the gas-phase ion-pair formation e⁻ + FeCp(NH2) → Fe(NH2)⁺ + Cp⁻ + e⁻ was studied in PBE0-D3(BJ)//ωB97X-D3(BJ) (remark: not checked against measurements), where its 0 K thermochemical threshold energy equals 8.99 eV.
Within r2SCAN + T-matrix and Boltzmann transport, bismuth on a lattice site in Ge (charge state +1, free-carrier scattering neglected, defect concentration 1 × 10²⁰ cm⁻³) (remark: this method missed its lab check on dopants that give free carriers) is found to have an average rate of phonon scattering by defects at 0.5 THz of 0.049 ns⁻¹, an average rate of phonon scattering by defects at 1 THz of 1.4 ns⁻¹, an average rate of phonon scattering by defects at 1.5 THz of 62 ns⁻¹, an average rate of phonon scattering by defects at 2 THz of 61 ns⁻¹, an average rate of phonon scattering by defects at 3 THz of 37 ns⁻¹ and an average rate of phonon scattering by defects at 4 THz of 13 ns⁻¹.
Within HSE, Sb-doped wurtzite GaN with Sb on 25% of cation sites (no applied stress, one SQS realization with cell contents Ga36Sb12N48, uniformly poled (one domain)) (remark: the same calculation in r2SCAN+rVV10 missed its lab check) is found to have a piezoelectric strain coefficient d31 of 1.3 pm/V and a piezoelectric strain coefficient d15 of -5.6 pm/V.
SiH(SiH3)2-SiH3 + HF2⁻ + NH4⁺ (aqueous Si–Si cleavage, Si cluster model) (associative mechanism, 3 additional explicit waters, preformed etchant complex at 1 mol/L) was studied in B3LYP-D4/C-PCM (remark: this method missed its lab check), where its Gibbs energy change at 25 °C on going from the structure at the foot of the ωB97M-V barrier to the one at its top equals 142.3 kJ/mol.
The reaction [C4H9S]* + GaMe3 → Me* + [C4H9S]GaMe2 (GaMe3 = trimethylgallium) at a full inhibitor layer of butanethiol (bound by BuSH → C4H9S* + ½ H2; 5.9 per nm²), less one molecule per cell, on clean (110) facet of Mo (in-plane cell area 1.54 nm², pressure of the gas 10 Pa) was studied in transition-state theory on optB88-vdW//r2SCAN+rVV10 (remark: not checked against measurements; from a constrained structure, not a true saddle; the top may be a constrained point on the way into the layer; with estimated vibrations), where its log10 of the first-order rate constant for reaction of the adsorbed species, in s⁻¹, at 250 °C equals -4.0.
Within PBE0-D3(BJ)//ωB97X-D3(BJ), Cl-atom loss on electron ionization of gaseous HfH2Cl2 (products: HfH2Cl⁺ + Cl + 2 e⁻) (remark: not checked against measurements) is found to have a 0 K thermochemical threshold energy of 12.87 eV.
Within r2SCAN+rVV10, Ca/Ti co-substituted wurtzite AlN with cation-site fractions of 8.33% Ca and 8.33% Ti ((0001)-oriented film at +1% biaxial strain, single Al40Ca4Ti4N48 special quasirandom structure, monodomain) (remark: this method missed its lab check) is found to have a piezoelectric charge constant d33,f of a clamped film, perpendicular to the film plane of 7.01 pm/V.
A freestanding NW (wire axis ∥ [100], D = 0.43 nm) of CoSi (P213, no. 198) (Co3Si3 per period, 6 atoms in total) was studied in r²SCAN (remark: partly reconstructed from the ideal cut; magnetic here, unlike the bulk, perhaps spuriously; functionals differ widely on its moments), where its g(EF), electronic density of states per atom at the Fermi level equals 0.426 states/(eV atom).
Within HSE, substitutional CO on the S site in a freestanding 2H-MoS2 monolayer (remark: a lower bound, as the guest's own compounds aren't counted; not checked against measurements) is found to have a zero-charge formation energy under molybdenum-rich conditions, with carbon from graphite and oxygen from O2 gas of -0.03 eV and a zero-charge formation energy under sulfur-rich conditions, with carbon from graphite and oxygen from O2 gas of 1.44 eV.
the gas-phase reaction Fe(thd)2 → Fe(thd) + thd (thd: 2,2,6,6-tetramethyl-3,5-heptanedionato) was studied in PBE0-D3(BJ), where its d(Fe-O) to the leaving ligand in the reactant equals 1.946 Å, its total Wiberg-Mayer bond order to the dissociating ligand equals 0.64, its Bader fragment charge of the leaving ligand before dissociation equals -0.76 e and its De (frozen fragment geometries) equals 532 kJ/mol.
The reaction [C5H4N]* + MoCl5 → Cl* + [C5H4N]MoCl4* at a full inhibitor layer of pyridine (bound by pyridine → C5H4N* + ½ H2; 4.5 per nm²), less one molecule per cell, on clean TiN(100) surface (in-plane cell area 1.78 nm², pressure of the gas 10 Pa) was studied in transition-state theory on rev-vdW-DF2//r2SCAN+rVV10 (remark: not checked against measurements; with estimated vibrations), where its log10 of the one-way (forward) rate per site in s⁻¹ at 400 °C, with no reverse reaction equals 4.0.
the aqueous cleavage of the Si-O bond of Si(CH=CH2)(OH)2-OSiH3 (a cluster model of a low-k film or a silane's monolayer) by HF with H3O⁺ (3 further explicit waters, etchant at 1 mol/L, its parts already together, associative path) was studied in LC-ωPBE-D3(BJ)/SMD//B3LYP-D4 (remark: this method missed its lab check), where its activation free energy at 25 °C (largest rise from the reactants or any earlier minimum) equals 68.7 kJ/mol and its base-10 logarithm of the per-bond Eyring rate in s⁻¹ at 25 °C and a pre-associated etchant concentration of 1 mol L⁻¹ equals 0.7.
the Ru(C2H5)(CO)/Ru(0001) adsorption system was studied in rev-vdW-DF2 (remark: some starts fell apart, so it may be short-lived), where its Bader charge on the adsorbate (net) equals -0.38 e, its work function shift on adsorption at 1 adsorbate per 1.02 nm² equals -0.85 eV and its harmonic ν_max of the adsorbate equals 3073 1/cm.
Within RPBE ΔSCF on r2SCAN+rVV10 geometries, a surface Al atom (bonded to 6 Ni and 2 Al, and to F of the adsorbate; 0.2 Å above the adsorbate-free surface's top heavy atom; one of 2 alike) beside intact adsorbed TaF5 on clean NiAl(110) surface (at a coverage of 1.08/nm²) (remark: its lab check passed, but had no case like this; its calibration, in a metal, may not carry over) is found to have an Al 2p3/2 core-electron binding energy (CEBE) from EF on a scale anchored to one measured line of 72.99 eV.
the gas-phase dissociation ZnEt2(py) → ZnEt2 + pyridine (py: pyridine) was studied in PBE0-D3(BJ)//ωB97X-D3(BJ) (remark: not checked against measurements), where its energy required to break the bond at T = 0 K equals 0.40 eV.
Within r²SCAN, the 96 O atoms in amorphous InGaZnO4 (quenched, defect-free, sample ID 5) (remark: not checked against measurements; a learned potential made the glass) is found to have a mean initial-state O 1s BE shift from the all-site mean for the 6 sites with 2 In, 1 Ga and 1 Zn nearest neighbours of 0.03 eV, a mean initial-state ΔEB(O 1s) for the 3 sites with 2 In + 1 Zn coordination (zero at the mean of all O sites) of -0.19 eV, a mean initial-state ΔEB(O 1s) for the 4 sites with 2 In + 2 Zn coordination (zero at the mean of all O sites) of -0.07 eV, a mean initial-state ΔEB(O 1s) for the 7 sites with 3 In + 1 Ga coordination (zero at the mean of all O sites) of 0.12 eV, a mean initial-state ΔEB(O 1s) for the 5 sites with 3 In + 1 Zn coordination (zero at the mean of all O sites) of -0.02 eV and a mean initial-state ΔEB(O 1s) for the 4 sites with 1 In + 2 Ga coordination (zero at the mean of all O sites) of 0.00 eV.